Simulation summary

- TiMgO3 (C2/m): DFT-PBE (remark: doubtful) effective mass of electrons 5.17 m0
- ordered W0.5Mo0.5S2 (Cm): r2SCAN+D3(BJ) (remark: doubtful) effective mass of electrons 0.63 m0
- Ga2InP2As (P3m1), at 6 GPa: DFT-PBEsol effective mass of electrons 0.12 m0
- α-berlinite (AlPO4), at 20 GPa: DFT (r2SCAN) effective mass of electrons 0.45 m0
- ordered GaSe0.25S0.75, nanosheet, +0.8% uniaxial strain in its plane, at right angles to a shortest lattice vector: DFT-PBEsol effective mass of electrons 0.20 m0
- WHfO5 (I4mm): DFT-PBE effective mass of electrons 0.46 m0
- SnGeSiN4 (Pm), -3.6% biaxial strain in the (100) plane: DFT-PBE effective mass of electrons 0.33 m0
- ideal beta-cristobalite GeO2 (Fd-3m): WC effective mass of electrons 0.33 m0
- ordered Ga0.25Al0.75P0.75As0.25 (Cm), +2% biaxial strain in the (001) plane, other dimensions held: PBEsol+D3(BJ) effective mass of electrons 0.38 m0
- WMoS3Se (Cm): GFN1-xTB (tight binding) effective mass of electrons 0.79 m0
- ordered AlP0.5As0.5 (R3m): DFT-PBEsol effective mass of electrons 0.32 m0
- Ca2Rb3Cl7 (I4/mmm): r2SCAN+rVV10 effective mass of electrons 0.45 m0
- AlGa2P2Sb (P3m1): mBJ effective mass of electrons 0.14 m0
- NbTaO5 (Pm): DFT-PBE (remark: doubtful) effective mass of electrons 0.55 m0
- GaSc2Y2N5 (C2/m), on the lattice of Y2Sc2InN5: DFT (r2SCAN) effective mass of electrons 0.35 m0
- MgZnSiGeO6 (R3), -0.5% uniaxial strain along [0001]: RPBE effective mass of electrons 0.33 m0